DFT results

We ran r2SCAN on orthorhombic Ho3Cu4Ge4 [Immm] and found that its worst-axis resistivity scaling figure of merit ρ_0 × λ is 46.8 ×10⁻¹⁶ Ω m².
When orthorhombic RhCu2Zn4 [Cmmm] is calculated with r2SCAN, the worst-axis resistivity scaling figure of merit ρ_0 × λ is 14.6 ×10⁻¹⁶ Ω m².
We ran r2SCAN on orthorhombic BaAu3In2 [Cmcm] and found that its worst-axis resistivity scaling figure of merit ρ_0 × λ is 26.4 ×10⁻¹⁶ Ω m².
We ran r2SCAN on YNb2Ru2 [I4/mmm] and found that its worst-axis resistivity scaling figure of merit ρ_0 × λ is 16.3 ×10⁻¹⁶ Ω m².
When monoclinic Y2PtZn [P21/m] is calculated with r2SCAN, the worst-axis resistivity scaling figure of merit ρ_0 × λ is 24.6 ×10⁻¹⁶ Ω m².
When ZrGaGe [Cmcm] is calculated with r2SCAN, the worst-axis resistivity scaling figure of merit ρ_0 × λ is 20.5 ×10⁻¹⁶ Ω m².
We ran r2SCAN on rhombohedral Sc4Pd2CuAu [R-3m] and found that its worst-axis resistivity scaling figure of merit ρ_0 × λ is 9.99 ×10⁻¹⁶ Ω m².
When triclinic Sr2Pt7O18 [P-1] is calculated with r2SCAN, the worst-axis resistivity scaling figure of merit ρ_0 × λ is 651 ×10⁻¹⁶ Ω m² and the spin polarisation of the current is -97 %.